DFT results

## Ba2Fe2O9SnSr (space group P-3m1)
rMS-RPBEl results
D(E) averaged from about 0.4 eV below to about 0.4 eV above E_F: 0.107 states/eV per atom
spin polarisation in the vicinity of the Fermi level: 57.65 %
highest spin magnetic moment among all atomic sites: 3.364 μB

## MoSTe (space group Pnma)
vdW-DF-C09 results
computed largest gap near E_F: 0.786 eV
computed occupied-unoccupied gap: 0.786 eV

## Al5PSb4 (space group I-4), neutral P vacancy, 40-atom cell, from the pure elements
LDA results
remark: doubtful: it includes the strain energy of another functional's geometry
formation energy: 4.19 eV

## Bi2Pt (010) surface (space group Pnnm), film 10.2 angstroms in thickness
r²SCAN results
D(E) averaged from about 0.2 eV below to about 0.2 eV above E_F: 0.466 states/eV per atom

## AgW7 (010) surface (space group Cmmm), film 11.1 angstroms in thickness
r²SCAN+rVV10+SOC results
remark: doubtful: it includes the strain energy of another functional's geometry
surface energy σ: 3.47 J/m2

## GeNiTi (space group P31m), neutral Ge vacancy defect (next to 6 Ni and 3 Ti), cell size N_atoms = 27
r²SCAN results
D(E) averaged from about 0.4 eV below to about 0.4 eV above E_F: 0.699 states/eV per atom

## GeLaMg2Sn (100) surface (space group I4mm), film 11.0 angstroms in thickness
GGA-PBEsol results
remark: doubtful
D(E) averaged from about 0.2 eV below to about 0.2 eV above E_F: 0.571 states/eV per atom

## Cd3S7Zn4 (space group Cm), neutral Zn vacancy defect (site 2 of 4), relative to the pure elements, supercell of 28 atoms
SevenNet-l3i5+D3(BJ) (machine-learned potential) results
formation energy: 3.82 eV

## TaCo3 (space group I4/mmm)
r²SCAN results
net magnetization: 0.74 Bohr magnetons per atom

## γ-CuTi-type AgTi, Y atom occupying a Ti lattice site, substitution level 1/16
r²SCAN results
D(E) averaged from about 0.4 eV below to about 0.4 eV above E_F: 0.504 states/eV per atom

## BiInMg14 (space group P-6m2), Ag atom occupying a Mg lattice site (next to 1 Bi, 1 In and 10 Mg), substitution level 1/42
optB88-vdW results
remark: doubtful
D(E) averaged from about 0.4 eV below to about 0.4 eV above E_F: 0.415 states/eV per atom

## Pt9Sn2Sb (space group P4/mmm)
r²SCAN results
D(E) averaged from about 0.4 eV below to about 0.4 eV above E_F: 0.424 states/eV per atom

## CdHgTe3Zn (11-20) surface (space group P3m1), film 9.0 angstroms in thickness
r²SCAN+D3(BJ) results
VBM depth below vacuum: 5.40 eV

## PbO (space group Pnma), sheet, 1 layer
rev-vdW-DF2 results
EA: 2.55 eV

## AlGa2InO6 (space group R-3)
SevenNet-l3i5 (machine-learned potential) results
remark: without LO-TO splitting
maximum zone-center phonon frequency (no LO-TO splitting): 669 cm⁻¹

## Lu2TiSiO7 (space group Cm), S substituting for O (site 3 of 5), 1 in 21
DD-RSH-CAM results
computed largest gap near E_F: 6.112 eV
computed occupied-unoccupied gap: 6.112 eV